Relaxed structures from a DFT study of interstitial H near the interface of HfO2 on In-terminated InAs(001)

They can include metastable forms and reference structures, such as a clean host or a free molecule. Learned potentials proposed many of the starting structures, and made any amorphous part.

A periodic cell (As40H3Hf42In48O95, charge +1), relaxed in r2SCAN:
228
Lattice="12.2171 0 0 0 12.2171 0 -0.5656 0.4822 28.2393" pbc="T T T"
O 1.011 0.695 0.074
In 5.871 3.228 0.254
In 0.085 2.657 0.446
In 8.6 6.891 0.413
In 9.31 11.927 0.438
In 2.82 6.539 0.76
In 2.892 12.216 0.876
As 10.67 7.948 1.6
As 7.377 4.881 1.71
As 1.301 4.655 1.783
As 7.381 10.805 1.779
As 10.414 1.614 1.854
As 4.571 8.045 1.881
As 4.575 1.644 1.976
As 1.271 10.614 2.099
In 11.917 6.231 3.222
In 9.04 9.285 3.244
In 2.946 3.23 3.328
In 8.888 3.299 3.27
In 11.992 0.109 3.417
In 5.928 6.327 3.38
In 6.024 0.099 3.471
In 2.927 9.242 3.554
As 1.371 1.69 4.828
As 10.47 4.725 4.832
As 7.5 1.721 4.903
As 4.391 4.785 4.884
As 1.293 7.649 4.862
As 7.516 7.82 4.858
As 10.447 10.81 4.901
As 4.452 10.841 4.987
In 12.054 3.208 6.349
In 2.865 0.175 6.403
In 8.983 0.153 6.437
In 5.914 3.227 6.387
In 2.825 6.222 6.448
In 8.975 6.258 6.387
In 12.034 9.264 6.355
In 5.992 9.297 6.45
As 4.362 1.725 7.923
As 10.557 1.671 7.9
As 7.424 4.763 7.912
As 4.397 7.771 7.911
As 10.513 7.763 7.915
As 1.374 10.783 7.874
As 1.286 4.732 7.977
As 7.494 10.828 7.994
In 9.018 3.243 9.351
In -0.162 12.29 9.383
In 5.876 12.37 9.401
In 2.843 3.231 9.482
In 5.885 6.263 9.463
In 12.013 6.304 9.514
In 9.02 9.246 9.5
In 2.894 9.289 9.458
As 7.465 1.713 10.803
As 1.289 1.645 10.916
As 4.313 4.819 11.023
As 10.424 4.785 10.981
As 7.419 7.751 11.022
As 10.673 10.692 10.977
As 4.425 10.812 10.971
As 1.351 7.824 11.055
In 8.977 12.266 12.153
In 6.013 3.305 12.319
In 11.946 3.179 12.385
In 2.844 12.354 12.397
In 8.912 6.26 12.607
In 5.951 9.315 12.567
In 2.784 6.31 12.662
In 0 9.347 12.766
As 4.518 1.684 13.683
As 10.226 1.68 13.732
As 7.72 10.791 13.872
As 1.244 4.565 14.036
As 7.347 4.677 14.153
As 10.547 7.684 14.155
As 4.291 7.966 14.164
As 1.526 11.055 14.252
In 6.024 12.332 15.085
In 11.817 0.409 15.295
In 3.138 3.185 15.267
In 11.463 5.544 15.427
In 8.533 2.692 15.508
In 5.592 6.117 15.464
In 9.35 9.499 15.635
In 3.261 9.734 15.941
O 3.873 4.992 16.041
O 11.049 10.781 16.032
O 10.068 4.128 16.132
O 5.189 10.811 16.222
O 6.805 1.56 16.454
O 2.781 1.67 16.598
O -0.128 2.017 16.759
H 8.258 9.334 16.96
O 9.465 1.701 17.215
O 1.592 9.263 17.319
O 11.803 5.406 17.598
O 5.681 6.391 17.648
O 10.967 8.319 17.645
O 8.483 6.555 17.654
Hf -0.272 10.094 17.719
Hf 10.73 3.236 17.823
O 4.162 9.095 17.824
O 5.079 3.459 17.948
Hf 1.464 1.672 17.964
Hf 4.094 5.178 18.08
Hf 5.91 1.795 18.25
Hf 5.711 10.396 18.177
O 0.774 11.934 18.262
O 2.408 3.821 18.479
Hf 10.259 6.7 18.523
O 4.885 12.295 18.502
O 2.417 6.533 18.555
O 10.133 10.908 18.623
O 7.543 11.433 18.558
Hf 9.103 0.506 18.816
Hf 7.132 6.848 18.997
O 6.947 8.915 19.011
Hf 0.986 5.235 19.084
Hf 2.613 8.697 19.059
O 0.152 3.154 19.188
O 9.764 4.603 19.155
O 7.57 2.026 19.325
O 2.472 1.222 19.691
O 10.053 2.152 19.657
O 0.427 9.624 19.675
Hf 8.665 9.977 19.739
O 2.888 10.581 19.789
O 9.07 7.779 19.882
O -0.394 6.681 20.043
O 4.253 4.922 20.106
O 7.229 5.104 20.068
O 4.374 7.845 20.154
O 5.319 10.457 20.239
Hf 8.465 3.534 20.335
O 4.865 1.982 20.388
Hf 3.157 3.154 20.445
Hf 1.219 11.542 20.364
Hf 4.22 12.14 20.449
O 11.725 12.563 20.59
O 9.02 11.867 20.765
O 1.956 5.013 20.941
H 11.728 5.504 20.94
O 1.854 7.894 21.043
Hf 11.524 2.379 21.083
Hf -0.036 8.47 21.292
O 10.229 9.562 21.255
Hf 3.431 6.495 21.373
O -0.432 4.628 21.5
O 6.885 7.326 21.468
Hf 5.6 8.908 21.484
O 1.29 2.627 21.737
O 7.67 9.785 21.697
O 2.618 12.234 21.837
O 5.82 12.415 21.822
O 9.702 3.228 22.022
O 6.941 3.313 22.007
Hf 8.874 7.974 22.032
O 8.841 5.855 22.071
Hf 10.576 11.531 22.109
O 0.406 10.442 22.17
Hf 6.855 5.329 22.318
O 3.699 2.998 22.401
O 4.954 5.651 22.486
Hf 5.481 2.002 22.569
O 10.853 7.461 22.647
O 11.202 1.224 22.724
O 4.195 8.089 22.746
Hf 1.35 4.57 22.932
Hf 10.414 5.07 22.995
Hf 7.137 11.432 23.119
O 5.553 10.157 23.197
Hf 2.293 1.484 23.273
O 2.686 5.935 23.288
O 9.036 12.266 23.413
O 0 5.654 23.918
O 6.677 1.09 24.043
Hf 9.801 1.939 24.008
O 8.596 8.093 23.982
O 4.063 1.049 24.064
O 10.835 10.623 24.059
O 0.967 0.429 24.343
O 1.759 3.203 24.311
O 11.011 3.528 24.251
O 6.77 5.378 24.328
Hf 4.531 6.176 24.414
Hf 0.721 10.597 24.395
Hf 4.248 9.28 24.533
O 0.386 8.591 24.701
O 2.737 10.615 24.709
O 9.759 5.817 24.755
Hf 10.589 7.868 24.822
O 8.344 3.062 24.869
O 7.734 10.565 24.931
O 5.744 7.853 25.034
O 3.176 7.67 25.24
O 4.068 4.574 25.387
O 10.633 0.943 25.534
Hf 7.448 8.619 25.721
Hf 9.586 11.22 25.657
Hf 11.498 4.834 25.846
Hf 6.971 1.831 25.923
Hf 8.182 4.886 25.945
O 5.035 10.441 26.043
Hf 3.883 12.255 25.992
Hf 1.346 7.371 26.115
O 9.678 9.156 26.056
O 1.323 5.345 26.246
Hf 0.346 1.005 26.307
Hf 2.511 3.686 26.287
O 11.504 6.869 26.293
O 0.249 11.115 26.343
O 2.408 1.481 26.372
O 8.205 0.51 26.622
O 7.999 6.782 26.616
O 5.26 1.251 26.67
O 0.203 3.125 26.651
O 6.839 3.629 26.963
O 9.893 4.424 26.982
H 2.928 6.718 27.397
O 6.928 8.944 27.664
O 10.099 11.208 27.662
O 1.043 8.458 27.752
O 3.481 11.499 27.848
O 3.36 4.031 27.981
In -0.405 10.009 28.183
In 5.185 10.131 28.212

A periodic cell (As40H3Hf42In48O95, net moment 1 μB), relaxed in r2SCAN:
228
Lattice="12.2171 0 0 0 12.2171 0 -0.5656 0.4822 28.2393" pbc="T T T"
O 0.912 0.739 0.069
In 5.89 3.264 0.248
In 12.088 2.753 0.31
In 8.606 6.89 0.422
In 9.294 11.903 0.449
In 2.863 0.074 0.798
In 2.775 6.527 0.759
As 10.664 7.955 1.61
As 1.232 4.641 1.729
As 7.374 4.902 1.714
As 7.358 10.791 1.779
As 10.37 1.612 1.85
As 4.566 1.668 1.943
As 4.539 8.033 1.863
As 1.291 10.665 2.062
In 11.911 6.229 3.219
In 2.904 3.239 3.275
In 8.86 3.297 3.274
In 9.027 9.29 3.252
In 5.988 0.106 3.449
In 11.993 0.131 3.387
In 5.905 6.338 3.377
In 2.906 9.259 3.527
As 1.358 1.704 4.807
As 10.45 4.729 4.819
As 4.356 4.785 4.848
As 1.278 7.666 4.844
As 7.463 1.724 4.89
As 7.498 7.824 4.851
As 10.441 10.834 4.878
As 4.429 10.845 4.968
In 12.04 3.219 6.334
In 12.014 9.278 6.343
In 2.846 0.183 6.387
In 8.964 0.166 6.419
In 5.881 3.239 6.372
In 2.813 6.234 6.429
In 8.963 6.264 6.38
In 5.974 9.31 6.438
As 4.345 1.727 7.909
As 10.541 1.683 7.88
As 7.404 4.771 7.895
As 4.386 7.776 7.896
As 10.496 7.775 7.903
As 1.355 10.794 7.862
As 1.277 4.74 7.955
As 7.476 10.841 7.972
In 9.004 3.254 9.338
In 5.862 0.16 9.392
In 2.876 9.29 9.443
In -0.187 12.3 9.375
In 2.828 3.235 9.467
In 5.881 6.276 9.461
In 12.009 6.315 9.496
In 8.998 9.263 9.486
As 7.455 1.722 10.79
As 1.273 1.653 10.907
As 4.306 4.82 11.004
As 10.419 4.796 10.965
As 1.335 7.834 11.048
As 7.415 7.767 11.026
As 10.652 10.7 10.967
As 4.417 10.805 10.958
In 8.977 12.29 12.147
In 6.012 3.321 12.307
In 11.932 3.19 12.383
In 2.821 12.337 12.377
In 2.795 6.328 12.64
In 8.927 6.277 12.607
In 5.935 9.318 12.581
In -0.021 9.355 12.768
As 4.504 1.675 13.64
As 10.225 1.69 13.744
As 7.696 10.836 13.874
As 1.236 4.595 14.028
As 7.355 4.686 14.138
As 10.557 7.681 14.185
As 4.28 7.962 14.192
As 1.518 11.055 14.26
In 5.992 12.369 15.106
In 3.093 3.153 15.204
In 11.828 0.419 15.298
In 8.513 2.708 15.499
In 11.491 5.541 15.495
In 5.608 6.106 15.464
In 9.33 9.542 15.595
In 3.237 9.745 15.948
O 3.945 4.883 16.06
O 11.044 10.8 16.062
O 10.04 4.147 16.17
O 5.198 10.816 16.236
O 6.684 1.677 16.465
O 2.76 1.697 16.603
O -0.14 2.025 16.78
H 8.293 9.34 16.968
O 9.431 1.677 17.204
O 1.554 9.261 17.345
O 8.372 6.542 17.643
O 11.781 5.379 17.698
O 5.605 6.363 17.656
O 10.944 8.312 17.657
Hf -0.303 10.084 17.741
Hf 10.699 3.209 17.829
O 4.12 9.082 17.83
Hf 1.464 1.689 17.99
Hf 3.91 5.287 18.046
Hf 5.682 10.374 18.178
Hf 5.843 1.802 18.281
O 4.719 3.363 18.319
O 0.79 11.954 18.287
Hf 10.155 6.688 18.448
O 2.296 3.886 18.501
O 4.885 12.283 18.512
O 2.298 6.518 18.648
O 10.118 10.904 18.646
O 7.527 11.41 18.555
Hf 9.079 0.501 18.821
Hf 7.036 6.82 19.025
O 6.908 8.893 19.013
Hf 2.564 8.689 19.083
O 0.116 3.081 19.21
O 9.738 4.606 19.166
O 7.548 2.035 19.287
Hf 0.85 5.095 19.316
O 2.56 1.283 19.684
O 10.019 2.14 19.659
O 0.432 9.643 19.712
Hf 8.633 9.965 19.731
O 2.887 10.577 19.797
O 9.025 7.764 19.857
O 4.338 5.111 20.051
O 7.214 5.077 20.079
O 11.706 6.821 20.05
Hf 3.479 3.22 20.236
O 4.339 7.897 20.176
Hf 8.449 3.514 20.339
O 5.332 10.456 20.257
O 5.031 1.891 20.436
Hf 1.227 11.577 20.35
Hf 4.235 12.12 20.48
O 11.701 12.537 20.596
H 11.442 6.184 20.747
O 8.976 11.859 20.777
O 2.103 4.912 20.966
Hf 11.511 2.389 21.119
O 1.812 7.862 21.089
O 10.227 9.556 21.254
O -0.363 4.607 21.393
Hf 3.439 6.513 21.405
Hf -0.007 8.609 21.417
O 6.877 7.303 21.461
Hf 5.605 8.902 21.497
O 7.673 9.759 21.699
O 1.187 2.558 21.841
O 2.63 12.21 21.828
O 5.798 12.355 21.909
O 9.699 3.225 22.018
O 6.95 3.3 22.038
O 8.875 5.845 22.046
Hf 8.883 7.954 22.009
Hf 10.546 11.541 22.107
O 0.42 10.484 22.202
O 3.712 2.941 22.27
Hf 6.887 5.315 22.348
O 4.98 5.63 22.504
Hf 5.489 1.969 22.608
O 10.873 7.461 22.627
O 11.164 1.188 22.73
O 4.202 8.075 22.765
Hf 1.386 4.499 22.88
Hf 10.503 5.046 22.89
Hf 2.298 1.483 23.234
O 5.578 10.113 23.225
Hf 7.146 11.41 23.155
O 2.704 5.905 23.302
O 9.027 12.255 23.442
O 0.046 5.628 23.857
Hf 9.814 1.932 24.028
O 8.605 8.063 23.963
O 4.072 1.084 24.085
O 6.691 1.067 24.086
O 10.841 10.626 24.059
O 11.062 3.502 24.191
O 1.86 3.199 24.313
O 0.998 0.446 24.359
O 6.836 5.366 24.35
Hf 4.518 6.162 24.422
Hf 0.722 10.622 24.44
Hf 4.26 9.273 24.556
O 9.808 5.765 24.706
O 0.391 8.59 24.659
O 2.745 10.608 24.716
Hf 10.591 7.842 24.799
O 8.363 3.046 24.885
O 7.742 10.533 24.957
O 5.752 7.829 25.051
O 3.185 7.667 25.246
O 4.121 4.552 25.399
O 10.635 0.942 25.556
Hf 7.468 8.583 25.724
Hf 9.592 11.203 25.666
Hf 11.566 4.828 25.761
Hf 8.236 4.877 25.922
Hf 6.985 1.831 25.951
O 9.696 9.133 26.038
Hf 3.896 12.263 26.003
Hf 1.352 7.382 26.102
O 5.039 10.448 26.051
O 1.361 5.354 26.2
Hf 0.346 1.027 26.326
Hf 2.535 3.684 26.293
O 11.525 6.849 26.256
O 0.242 11.122 26.358
O 2.42 1.473 26.461
O 8.209 0.496 26.632
O 0.252 3.138 26.598
O 8.072 6.766 26.618
O 5.267 1.264 26.69
O 6.891 3.643 26.976
O 9.997 4.368 26.979
H 2.899 6.734 27.395
O 1.023 8.466 27.735
O 6.924 8.917 27.653
O 10.078 11.177 27.668
O 3.48 11.5 27.848
O 3.381 4.088 27.979
In -0.418 10.004 28.209
In 5.173 10.116 28.218

A periodic cell (As40H3Hf42In48O95, net moment 1 μB), relaxed in r2SCAN:
228
Lattice="12.2171 0 0 0 12.2171 0 -0.5656 0.4822 28.2393" pbc="T T T"
O 0.826 0.719 0.035
In 11.998 2.727 0.237
In 5.869 3.254 0.182
In 8.603 6.881 0.404
In 9.288 11.887 0.443
In 2.857 0.149 0.647
In 2.756 6.51 0.753
As 10.659 7.959 1.603
As 1.193 4.616 1.701
As 7.35 4.89 1.701
As 7.344 10.778 1.783
As 10.349 1.6 1.87
As 4.555 1.67 1.919
As 4.524 8.029 1.862
As 1.323 10.713 1.997
In 2.88 3.234 3.238
In 11.903 6.22 3.194
In 9.021 9.282 3.241
In 8.835 3.297 3.263
In 5.967 0.102 3.43
In 12.002 0.118 3.357
In 5.889 6.334 3.36
In 2.895 9.289 3.488
As 1.346 1.705 4.807
As 10.435 4.731 4.817
As 4.334 4.779 4.835
As 1.271 7.683 4.819
As 7.44 1.72 4.89
As 7.484 7.82 4.851
As 10.44 10.834 4.87
As 4.417 10.848 4.975
In 12.023 3.219 6.333
In 12.011 9.28 6.338
In 2.832 0.19 6.393
In 8.958 0.163 6.411
In 5.864 3.246 6.37
In 2.806 6.25 6.412
In 8.953 6.264 6.385
In 5.969 9.309 6.442
As 4.331 1.739 7.916
As 10.526 1.682 7.887
As 1.263 4.759 7.946
As 7.386 4.777 7.901
As 4.372 7.783 7.901
As 10.493 7.777 7.904
As 1.342 10.799 7.871
As 7.475 10.841 7.981
In 5.856 0.17 9.405
In 8.988 3.253 9.354
In 12.021 12.305 9.398
In 2.817 3.258 9.477
In 5.875 6.292 9.48
In 11.999 6.32 9.519
In 2.868 9.302 9.463
In 9.006 9.263 9.507
As 7.438 1.73 10.808
As 1.267 1.673 10.908
As 4.288 4.845 11.013
As 10.403 4.799 10.97
As 7.407 7.786 11.036
As 10.641 10.712 10.992
As 4.41 10.821 10.964
As 1.324 7.845 11.062
In 8.909 12.256 12.206
In 5.981 3.322 12.335
In 11.921 3.196 12.409
In 2.822 12.366 12.399
In 8.908 6.277 12.624
In 5.968 9.382 12.618
In 2.784 6.344 12.681
In -0.023 9.373 12.805
As 4.49 1.693 13.683
As 10.223 1.676 13.731
As 1.247 4.583 14.033
As 7.747 10.782 13.967
As 7.348 4.691 14.136
As 10.578 7.645 14.171
As 4.311 7.97 14.168
As 1.507 11.082 14.254
In 6.031 12.379 15.113
In 3.101 3.176 15.292
In 11.792 0.438 15.366
In 8.542 2.711 15.52
In 11.523 5.528 15.532
In 5.615 6.116 15.5
In 9.503 9.32 15.889
In 3.275 9.76 15.941
O 3.916 4.949 16.046
O 10.059 4.137 16.143
O 11.092 10.783 16.054
O 5.17 10.852 16.215
O 6.726 1.728 16.426
O 2.732 1.684 16.615
O -0.114 2.043 16.77
H 8.083 9.353 16.863
O 9.479 1.667 17.18
O 1.597 9.276 17.275
O 10.851 8.357 17.523
O 5.626 6.366 17.627
O 11.791 5.352 17.684
O 8.403 6.57 17.671
Hf 10.733 3.225 17.844
O 4.208 9.062 17.774
Hf -0.218 10.128 17.771
Hf 1.466 1.682 18.044
Hf 3.86 5.348 18.071
Hf 5.725 10.401 18.182
Hf 5.873 1.863 18.277
O 4.722 3.406 18.271
O 0.761 11.952 18.275
O 2.29 3.962 18.508
Hf 10.214 6.709 18.506
O 7.563 11.418 18.541
O 4.959 12.328 18.47
O 10.134 10.877 18.612
O 2.297 6.581 18.72
Hf 9.115 0.492 18.812
Hf 7.038 6.836 19.027
Hf 2.64 8.731 19.04
O 6.949 8.92 19.024
O 9.756 4.612 19.149
O 0.135 3.083 19.211
O 7.599 2.058 19.25
Hf 0.776 5.158 19.453
O 10.055 2.136 19.645
O 2.9 10.709 19.617
O 2.664 1.38 19.659
O 0.468 9.59 19.675
Hf 8.679 9.959 19.758
O 11.783 6.883 19.91
O 9.042 7.773 19.876
O 4.37 5.167 20.022
O 7.233 5.083 20.073
O 4.468 7.858 20.135
Hf 3.518 3.26 20.2
O 5.302 10.467 20.225
Hf 8.482 3.524 20.331
O 5.108 1.93 20.393
Hf 4.224 12.173 20.421
Hf 1.207 11.401 20.465
O 11.774 12.507 20.592
O 9.042 11.854 20.749
O 2.178 4.862 20.959
O 2.076 8.178 20.981
Hf 11.545 2.359 21.127
Hf 0.064 8.245 21.329
O 10.236 9.509 21.282
O -0.334 4.522 21.387
Hf 3.405 6.577 21.394
O 6.907 7.319 21.467
Hf 5.625 8.911 21.476
O 7.677 9.788 21.703
O 1.208 2.553 21.85
O 2.642 12.177 21.807
O 5.798 12.353 21.884
O 9.712 3.209 22.008
O 6.978 3.301 22.025
O 8.877 5.832 22.044
H 0.836 6.647 22.022
Hf 8.898 7.955 22.026
Hf 10.586 11.475 22.107
O 3.748 2.89 22.245
O 0.417 10.423 22.21
Hf 6.889 5.322 22.316
O 4.995 5.673 22.47
Hf 5.524 1.968 22.577
O 11.176 1.149 22.724
O 10.82 7.412 22.703
O 4.207 8.096 22.746
Hf 10.549 5.087 22.841
Hf 1.385 4.56 22.853
Hf 7.139 11.402 23.146
Hf 2.315 1.497 23.208
O 5.583 10.11 23.233
O 2.778 5.866 23.333
O 9.029 12.224 23.42
O 0.038 5.6 23.937
Hf 9.795 1.94 23.961
O 8.58 8.053 23.989
O 4.073 1.066 24.1
O 6.697 1.062 24.078
O 10.845 10.622 24.072
O 11.041 3.497 24.168
O 1.885 3.212 24.297
O 6.815 5.346 24.343
O 1.035 0.429 24.355
Hf 4.549 6.124 24.421
Hf 0.728 10.582 24.374
Hf 4.256 9.245 24.537
O 9.79 5.73 24.712
O 0.373 8.577 24.709
O 2.743 10.577 24.716
Hf 10.575 7.806 24.825
O 8.354 3.027 24.89
O 7.738 10.537 24.966
O 5.751 7.82 25.055
O 3.187 7.64 25.252
O 10.609 0.945 25.522
O 4.149 4.536 25.45
Hf 9.589 11.199 25.647
Hf 7.461 8.591 25.714
Hf 11.562 4.798 25.753
Hf 6.98 1.816 25.943
Hf 8.23 4.869 25.884
O 5.046 10.442 26.036
Hf 3.898 12.243 25.964
Hf 1.346 7.36 26.096
O 9.69 9.132 26.052
O 1.362 5.336 26.229
Hf 0.308 0.998 26.269
Hf 2.524 3.67 26.275
O 11.512 6.816 26.287
O 0.229 11.112 26.332
O 2.411 1.433 26.532
O 0.257 3.113 26.574
O 8.063 6.755 26.619
O 8.197 0.488 26.652
O 5.258 1.252 26.689
O 6.881 3.632 26.972
O 9.99 4.318 26.998
H 2.922 6.718 27.414
O 1.02 8.446 27.745
O 6.913 8.909 27.669
O 10.076 11.176 27.671
O 3.492 11.472 27.84
O 3.338 4.044 28.004
In -0.403 10.016 28.151
In 5.163 10.11 28.188

A periodic cell (As40H3Hf42In48O95, charge -1), relaxed in r2SCAN:
228
Lattice="12.2171 0 0 0 12.2171 0 -0.5656 0.4822 28.2393" pbc="T T T"
O 0.832 0.766 0.016
In 11.964 2.797 0.175
In 5.863 3.234 0.158
In 8.598 6.861 0.418
In 9.26 11.939 0.479
In 2.82 0.139 0.703
In 2.715 6.532 0.764
As 10.642 7.95 1.619
As 1.173 4.625 1.7
As 7.331 4.877 1.695
As 7.338 10.798 1.808
As 10.368 1.645 1.859
As 4.539 1.679 1.922
As 4.503 8.028 1.864
As 1.275 10.687 1.988
In 2.87 3.246 3.239
In 11.893 6.219 3.213
In 11.995 0.131 3.35
In 8.829 3.297 3.269
In 9.009 9.287 3.253
In 5.941 0.116 3.444
In 5.878 6.33 3.358
In 2.865 9.292 3.49
As 1.343 1.704 4.805
As 10.427 4.723 4.828
As 4.328 4.778 4.843
As 1.262 7.678 4.835
As 7.437 1.719 4.899
As 7.473 7.813 4.854
As 10.438 10.841 4.869
As 4.401 10.841 4.976
In 12.018 3.206 6.337
In 11.997 9.278 6.342
In 2.819 0.181 6.392
In 8.951 0.155 6.416
In 5.857 3.239 6.374
In 2.795 6.239 6.42
In 8.938 6.252 6.383
In 5.951 9.302 6.44
As 4.322 1.724 7.918
As 10.525 1.668 7.897
As 7.389 4.758 7.912
As 4.371 7.766 7.91
As 10.489 7.753 7.905
As 1.333 10.79 7.879
As 1.263 4.736 7.959
As 7.47 10.823 7.984
In 8.989 3.235 9.362
In 12.015 12.292 9.407
In 5.845 12.369 9.395
In 2.81 3.232 9.484
In 5.877 6.275 9.477
In 11.99 6.293 9.517
In 8.995 9.228 9.498
In 2.857 9.281 9.456
As 7.436 1.702 10.807
As 1.258 1.655 10.933
As 4.304 4.813 11.017
As 10.414 4.765 10.997
As 10.632 10.677 10.982
As 4.406 10.792 10.958
As 1.326 7.809 11.066
As 7.403 7.76 11.054
In 8.865 12.182 12.178
In 5.983 3.287 12.337
In 2.826 12.337 12.383
In 11.914 3.161 12.458
In 8.903 6.237 12.628
In 5.965 9.373 12.618
In 2.798 6.308 12.667
In -0.029 9.343 12.782
As 4.503 1.644 13.684
As 10.203 1.581 13.698
As 7.76 10.716 13.987
As 1.283 4.565 14.054
As 7.345 4.666 14.163
As 10.58 7.617 14.179
As 4.303 7.945 14.177
As 1.527 11.018 14.239
In 6.05 12.326 15.098
In 11.777 0.303 15.294
In 3.135 3.144 15.276
In 8.56 2.676 15.472
In 11.583 5.571 15.542
In 5.611 6.107 15.509
O 10.28 3.99 15.914
In 9.526 9.134 16.012
In 3.248 9.701 15.966
O 3.949 4.902 16.087
O 11.118 10.653 16.053
O 5.15 10.819 16.222
O 6.713 1.686 16.43
O 2.83 1.689 16.664
O -0.059 1.86 16.712
H 8.069 9.404 16.871
O 9.487 1.616 17.124
O 1.58 9.201 17.33
Hf 10.793 3.143 17.689
O 11.762 5.325 17.741
O 5.625 6.377 17.661
O 8.396 6.694 17.711
O 10.833 8.28 17.673
O 4.155 9.069 17.831
Hf -0.247 10.049 17.781
Hf 1.494 1.619 18.02
Hf 3.916 5.293 18.1
Hf 5.704 10.405 18.174
Hf 5.887 1.821 18.273
O 4.764 3.381 18.32
O 0.828 11.884 18.29
O 9.431 4.415 18.548
O 7.542 11.445 18.524
O 4.921 12.307 18.498
O 2.336 3.924 18.571
O 10.124 10.884 18.596
O 2.337 6.539 18.708
Hf 10.146 6.531 18.682
Hf 9.097 0.523 18.802
O 6.943 8.948 19.003
O 0.153 3.058 19.128
Hf 7.023 6.9 19.053
Hf 2.608 8.677 19.109
O 7.6 2.059 19.26
Hf 0.826 5.154 19.425
O 10.102 2.157 19.595
O 2.621 1.272 19.692
O 0.488 9.62 19.707
Hf 8.674 9.987 19.746
O 2.922 10.593 19.766
O -0.351 6.894 19.951
O 9.006 7.8 19.953
O 4.408 5.125 20.083
O 7.295 5.158 20.136
Hf 8.58 3.615 20.185
O 4.365 7.921 20.196
O 5.351 10.475 20.243
Hf 3.493 3.224 20.255
O 5.068 1.902 20.432
Hf 1.249 11.495 20.429
H 9.928 5.425 20.527
Hf 4.258 12.143 20.468
O 11.759 12.526 20.553
O 9.032 11.875 20.723
O 2.181 4.93 21.005
Hf 11.582 2.378 21.072
O 1.866 7.895 21.141
O 10.237 9.578 21.249
O -0.214 4.5 21.342
Hf -0.055 8.406 21.267
Hf 3.463 6.538 21.446
O 6.829 7.361 21.459
Hf 5.595 8.958 21.536
O 7.666 9.821 21.734
O 1.292 2.515 21.781
O 9.721 3.268 21.917
O 2.681 12.163 21.85
O 5.825 12.353 21.916
O 6.952 3.295 22.047
Hf 8.813 8.008 22.065
Hf 10.581 11.537 22.08
O 0.421 10.48 22.186
O 3.76 2.935 22.298
Hf 6.857 5.288 22.309
O 8.709 5.978 22.392
Hf 5.53 1.978 22.599
Hf 10.534 5.176 22.648
O 4.976 5.683 22.555
O 10.812 7.462 22.613
O 11.211 1.202 22.686
O 4.187 8.133 22.796
Hf 1.41 4.485 22.877
Hf 2.335 1.465 23.222
Hf 7.162 11.442 23.201
O 2.722 5.897 23.349
O 5.599 10.134 23.291
O 9.032 12.317 23.361
O 0.055 5.688 23.743
Hf 9.828 2.01 23.913
O 11.101 3.566 24.02
O 8.615 8.175 24.041
O 10.832 10.665 24.032
O 4.083 1.061 24.121
O 6.693 1.081 24.116
O 1.025 0.438 24.347
O 1.873 3.166 24.309
O 6.756 5.353 24.391
Hf 0.714 10.608 24.358
Hf 4.545 6.149 24.477
Hf 4.257 9.28 24.587
O 9.836 5.759 24.66
O 0.382 8.598 24.673
Hf 10.587 7.848 24.807
O 2.727 10.591 24.77
O 8.386 3.067 24.861
O 7.798 10.601 25.016
O 5.771 7.857 25.096
O 3.21 7.664 25.3
O 10.62 1.014 25.486
O 4.126 4.536 25.451
Hf 11.566 4.833 25.634
Hf 9.659 11.256 25.689
Hf 8.235 4.935 25.818
Hf 7.471 8.649 25.755
Hf 7.021 1.876 25.954
Hf 3.936 12.292 26.016
O 1.362 5.355 26.114
Hf 1.346 7.386 26.083
O 9.794 9.183 26.089
O 5.07 10.477 26.076
O 11.532 6.829 26.237
Hf 0.315 1.032 26.269
Hf 2.506 3.679 26.284
O 0.115 11.134 26.294
O 2.412 1.449 26.516
O 0.249 3.146 26.52
O 8.114 6.808 26.602
O 8.232 0.557 26.675
O 5.284 1.333 26.718
O 10.041 4.352 26.93
O 6.918 3.693 26.96
H 2.852 6.695 27.419
O 0.995 8.466 27.729
O 6.926 8.922 27.704
O 10.056 11.228 27.715
O 3.503 11.515 27.869
O 3.326 4.066 27.997
In -0.474 9.988 28.138
In 5.163 10.123 28.235
